Computed values

Cu₃Fe₄(PO₄)₆ [P-1]; r2SCAN+U; O 2p orbital occupancy per atom 5.1; VBM-referenced center of mass of the occupied O 2p partial DOS -3.20 eV
C₈H₂₄N₇Ta [C2/m]; r2SCAN+rVV10; H 1s orbital occupancy per atom 0.7; VBM-referenced center of mass of the occupied H 1s partial DOS -5.79 eV
Li₅TaO₅ (lithium tantalum oxide) [C2/m]; r²SCAN; Ta 5d orbital occupancy per atom 2.4; VBM-referenced center of mass of the occupied Ta 5d partial DOS -3.52 eV; O 2p orbital occupancy per atom 5.2; VBM-referenced center of mass of the occupied O 2p partial DOS -1.86 eV
Ni-Cu compound Ni₃Cu₁₃ [Amm2]; r²SCAN; Ni 3d orbital occupancy per atom 9.0; nickel 3d band centre (filled states only, Fermi level at zero) -1.49 eV; Cu 3d orbital occupancy per atom 9.8; copper 3d band centre (filled states only, Fermi level at zero) -3.03 eV
Fr₂TiTe₃ (francium titanium telluride) [Cmcm]; r2SCAN+rVV10; Ti 3d orbital occupancy per atom 2.7; VBM-referenced center of mass of the occupied Ti 3d partial DOS -1.89 eV; Te 5s orbital occupancy per atom 1.8; VBM-referenced center of mass of the occupied Te 5s partial DOS -10.42 eV; Te 5p orbital occupancy per atom 4.8; VBM-referenced center of mass of the occupied Te 5p partial DOS -1.83 eV
Sr₃ScSn₂O₉ (strontium scandium tin oxide) [P-3m1]; r²SCAN; O 2p orbital occupancy per atom 5.1; oxygen 2p band centre (filled states only, Fermi level at zero) -1.72 eV
Ag₅Te₆ (silver telluride) [C2/m]; r2SCAN+rVV10; Ag 4d orbital occupancy per atom 9.8; silver 4d band centre (filled states only, Fermi level at zero) -4.75 eV; Te 5s orbital occupancy per atom 1.9; tellurium 5s band centre (filled states only, Fermi level at zero) -11.31 eV; Te 5p orbital occupancy per atom 4.4; tellurium 5p band centre (filled states only, Fermi level at zero) -2.72 eV
Ta-Pt-Cu compound TaPt₅Cu₂ [I4/mmm]; r²SCAN; Ta 5d orbital occupancy per atom 3.7; tantalum 5d band centre (filled states only, Fermi level at zero) -4.10 eV; Pt 5d orbital occupancy per atom 9.0; platinum 5d band centre (filled states only, Fermi level at zero) -3.77 eV; Cu 3d orbital occupancy per atom 9.7; copper 3d band centre (filled states only, Fermi level at zero) -2.47 eV